- YZr4N5 in C2/m: DFT (r2SCAN) formation energy -1.94 eV per atom
- monoclinic PaFeAl(100) surface in C2/m, spin-paired calculation: DFT (r2SCAN) work function 3.94 eV
- orthorhombic Pb$_{2}$MgO$_{5}$ in Cmcm: DFT (r2SCAN) average volume per atom 14.6 Å³ per atom
- tetragonal Th$_{5}$Ge$_{4}$As in I4/m: r2SCAN+rVV10 average volume per atom 27.8 Å³ per atom